Calculated properties

Ag<sub>3</sub>Cd (Pm-3m) was studied in PET-OMAD-S (machine-learned potential), where its atomic volume equals 17 Å³/atom. AgNiCuAl (Pmmm) was studied in DFT (LDA), where its near-Fermi-level density of states (DOS, window half-width ≈ 0.2 eV) equals 0.397 states/eV per atom and its average v<sub>F</sub> equals 6.271 10⁵ m/s. Within DFT (r2SCAN), B<sub>2</sub>GaInN<sub>4</sub> (P3m1) is found to have a threshold energy for strong absorption (10 per micrometer) of 3.392 eV, a reflectance (589 nm) of 18.76 %, an index of refraction at 589 nm of 2.518, a k (589 nm) of 0.149, an index of refraction at 193 nm of 2.635 and a k (193 nm) of 0.804. Ge<sub>2</sub>LaPdPt (I-4m2) was studied in MACE-MPA-0 (machine-learned potential) (remark: without LO-TO splitting), where its highest Γ-point phonon frequency equals 182 cm⁻¹.